First-principles data

WC gives monoclinic NiAs2 (nickel diarsenide) (C2/c) a computed band gap of 0.31 eV. In experiments on NiAs2 (β, rammelsbergite, marcasite type, Pnnm), the band gap is 0.05 eV (ceramic, thermal gap, approximate, from data at 400-500 K, resistivity vs temperature).

TASK predicts that trigonal Cd5HgS4Se2 (P3m1) has a computed band gap of 1.62 eV.

HSE12s gives hexagonal HfMoSe2Te2 (P-6m2) a computed band gap of 0.00 eV.

HSE06 hybrid DFT gives Ti2NbSi2 (P4/mbm) (-1.5% uniaxial strain along [110]) a computed band gap of 0.00 eV.

DFT (PBEsol) gives TaW7 (P4/mmm) a computed band gap of 0.00 eV.

evGW0@PBEsol predicts that tetragonal InAlP2 (P-4m2) ((001) biaxial strain, ε = +3%) has a computed band gap of 2.24 eV. In experiments on Al0.5In0.5P (alloy, F-43m), the smallest direct gap is 2.61 eV (film, 6e+17 carriers per cm³, p-type cladding layer in laser structure, photoreflectance).

MGGAC predicts that monoclinic Y2InCu3O6 (C2/m) (pressure: 12 GPa) has a computed band gap of 2.43 eV.

DFT (PBEsol) predicts that roquesite (copper indium sulfide) ((100) biaxial strain, ε = -1%) has a computed band gap of 0.00 eV. In the lab, unstrained CuInS2 (tetragonal, I-42d) shows a band gap of 1.5 eV (direct).

BLYP predicts that trigonal Ta3Zr3CN2 (P3m1) has a computed band gap of 0.00 eV.

HSE12s gives TiCoSi (P4/nmm) a computed band gap of 0.00 eV.

M06-SX predicts that rhombohedral CsSbTe2 (R-3m) has a computed band gap of 1.30 eV.

HSE06 hybrid DFT gives tetragonal RbCsMgBrCl3 (I4mm) a computed band gap of 5.83 eV.

B1WC gives tetragonal MgSO4 (magnesium sulfate) (I-4) (uniaxially strained by -1% along [001]) a computed band gap of 7.45 eV.

HSEsol gives orthorhombic RaAg2Cl6 (Immm) (remark: doubtful: it relaxed to a cell whose proportions differ from the given one's by over 8%) a computed band gap of 0.00 eV.

revTPSS predicts that L12 zirconium trialuminide (Pm-3m) (using the ZrPt3 cell parameters) has a computed band gap of 0.00 eV. Experiment gives unstrained ZrAl3 (tetragonal, I4/mmm) a band gap of 0 eV (a metal, no gap).

WC gives trigonal CsAlBiH (P3m1) a computed band gap of 0.66 eV.